{"formula": "Sn3SeTe2", "sg": "P-3m1", "case": "Cl replacing Se (Cl_Se), substitution level 1/4", "xc": "r2SCAN", "remark": "doubtful: the moment doesn't fit the electron count, so bands are partly filled on this k-mesh", "total spin magnetic moment of the cell [μB]": 0.555, "largest local magnetic moment (spin contribution) [μB]": 0.035}
{"formula": "hexagonal Na3Sb", "sg": "P63/mmc", "case": "Mg substituting for Na (11-fold site), 1 in 18", "xc": "PBE", "remark": "doubtful: the moment doesn't fit the electron count, so bands are partly filled on this k-mesh", "total spin magnetic moment of the cell [μB]": 0.888, "largest local magnetic moment (spin contribution) [μB]": 0.026}
{"formula": "cubic antiperovskite Na3OCl", "case": "Te replacing Cl (Te_Cl), substitution level 1/8", "xc": "PBE+D3(BJ)", "total spin magnetic moment of the cell [μB]": 0.998, "largest local magnetic moment (spin contribution) [μB]": 0.160}
{"formula": "ordered Sn1.5Si1.5N4", "sg": "P-6", "case": "S replacing N (S_N) (next to 3 Si), substitution level 1/16", "xc": "WC", "remark": "doubtful", "total spin magnetic moment of the cell [μB]": 0.133, "largest local magnetic moment (spin contribution) [μB]": 0.008}
{"formula": "rock-salt YN", "case": "neutral N vacancy (V_N), periodic cell with 32 atoms", "xc": "LDA", "remark": "doubtful", "total spin magnetic moment of the cell [μB]": 0.005, "largest local magnetic moment (spin contribution) [μB]": 0.000}
{"formula": "clinopyroxene MgGeO3", "case": "Li replacing Mg (Li_Mg) (site 1 of 2), doped with 25% lithium", "xc": "mBJ", "total spin magnetic moment of the cell [μB]": 1, "largest local magnetic moment (spin contribution) [μB]": 0.478}
{"formula": "rutile SnO2", "sg": "P42/mnm", "case": "P substituting for O, 1 in 16", "xc": "PBE+D3", "total spin magnetic moment of the cell [μB]": 0.969, "largest local magnetic moment (spin contribution) [μB]": 0.751}
{"formula": "PtK2Br4", "sg": "P4/mmm", "case": "neutral Pt vacancy (V_Pt), +2.4% biaxial epitaxial strain on (001) (ordered-phase indexing), 28-atom simulation cell", "xc": "r2SCAN", "remark": "doubtful: the moment doesn't fit the electron count, so bands are partly filled on this k-mesh", "total spin magnetic moment of the cell [μB]": 0.679, "largest local magnetic moment (spin contribution) [μB]": 0.114}
{"formula": "ZrGe3O8", "sg": "Pmmm", "case": "neutral Ge vacancy (V_Ge) (site 3 of 3), periodic cell with 36 atoms", "xc": "PBEsol", "total spin magnetic moment of the cell [μB]": 3.921, "largest local magnetic moment (spin contribution) [μB]": 0.618}
{"formula": "In3PAsSb", "sg": "Imm2", "case": "Si replacing Sb (Si_Sb), substitution level 1/5", "xc": "PBEsol", "remark": "doubtful", "total spin magnetic moment of the cell [μB]": 0.230, "largest local magnetic moment (spin contribution) [μB]": 0.019}
{"formula": "MgHfO3", "sg": "R3c", "case": "neutral Hf vacancy, 40-atom cell", "xc": "revTPSS", "remark": "doubtful: the moment doesn't fit the electron count, so bands are partly filled on this k-mesh", "total spin magnetic moment of the cell [μB]": 2.913, "largest local magnetic moment (spin contribution) [μB]": 0.582}
{"formula": "In2ZnS4", "sg": "I41/amd", "case": "Li replacing Zn (Li_Zn), substitution level 1/4", "xc": "PBEsol", "remark": "doubtful: the moment doesn't fit the electron count, so bands are partly filled on this k-mesh", "total spin magnetic moment of the cell [μB]": 0.773, "largest local magnetic moment (spin contribution) [μB]": 0.041}
{"formula": "α-Cs3Sb2Cl9", "sg": "P321", "case": "neutral Cs vacancy (V_Cs) (site 2 of 2), periodic cell with 28 atoms", "xc": "PBE", "remark": "doubtful: the moment doesn't fit the electron count, so bands are partly filled on this k-mesh", "total spin magnetic moment of the cell [μB]": 0.561, "largest local magnetic moment (spin contribution) [μB]": 0.061}
{"formula": "HfZr3O8", "sg": "Pmm2", "case": "Bi substituting for Zr (site 1 of 2), 1 in 6", "xc": "rSCAN", "total spin magnetic moment of the cell [μB]": 1, "largest local magnetic moment (spin contribution) [μB]": 0.144}
{"formula": "InScYN3", "sg": "I4mm", "case": "neutral N vacancy (V_N) (next to 1 In, 4 Sc and 1 Y), periodic cell with 30 atoms", "xc": "AM05", "remark": "doubtful", "total spin magnetic moment of the cell [μB]": 0.084, "largest local magnetic moment (spin contribution) [μB]": 0.013}
{"formula": "Al3PAs2", "sg": "Imm2", "case": "neutral P vacancy, 30-atom cell", "xc": "PBE", "total spin magnetic moment of the cell [μB]": 1, "largest local magnetic moment (spin contribution) [μB]": 0.080}
{"formula": "rock-salt CsF", "case": "neutral Cs vacancy (V_Cs), periodic cell with 32 atoms", "xc": "PBEsol", "total spin magnetic moment of the cell [μB]": 0.966, "largest local magnetic moment (spin contribution) [μB]": 0.053}
{"formula": "ZnSiO3", "sg": "R32", "case": "Fe replacing Si (Fe_Si), substitution level 1/8", "xc": "LDA", "total spin magnetic moment of the cell [μB]": 3.997, "largest local magnetic moment (spin contribution) [μB]": 3.226}
{"formula": "Bi2Mg2Sr", "sg": "P-3m1", "case": "neutral Mg interstitial (Mg_i), periodic cell with 30 atoms", "xc": "PBE+D3", "remark": "doubtful", "total spin magnetic moment of the cell [μB]": 0.000}
{"formula": "ordered In0.5Ga0.5Se", "sg": "R3m", "case": "neutral In vacancy (V_In), periodic cell with 28 atoms", "xc": "PBE+D4", "remark": "doubtful: the moment doesn't fit the electron count, so bands are partly filled on this k-mesh", "total spin magnetic moment of the cell [μB]": 0.510, "largest local magnetic moment (spin contribution) [μB]": 0.082}
{"formula": "fergusonite YNbO4", "sg": "C2/c", "case": "N substituting for O (4-fold site), 6.25% N", "xc": "PBEsol", "total spin magnetic moment of the cell [μB]": 1, "largest local magnetic moment (spin contribution) [μB]": 0.491}
{"formula": "ordered Mg0.25Zn0.75O", "sg": "Pmm2", "case": "N replacing O (N_O) (next to 2 Mg and 2 Zn), doped with 25% nitrogen", "xc": "WC", "remark": "doubtful: the moment doesn't fit the electron count, so bands are partly filled on this k-mesh", "total spin magnetic moment of the cell [μB]": 0.674, "largest local magnetic moment (spin contribution) [μB]": 0.296}
{"formula": "M'-TaYO4", "sg": "P2/c", "case": "neutral Li interstitial (Li_i), periodic cell with 24 atoms", "xc": "rSCAN", "total spin magnetic moment of the cell [μB]": 1.001, "largest local magnetic moment (spin contribution) [μB]": 0.401}
{"formula": "stannite Cu2CdSnSe4", "sg": "I-42m", "case": "neutral Sn vacancy, 32-atom cell", "xc": "B3LYP", "remark": "doubtful", "total spin magnetic moment of the cell [μB]": 0.250, "largest local magnetic moment (spin contribution) [μB]": 0.022}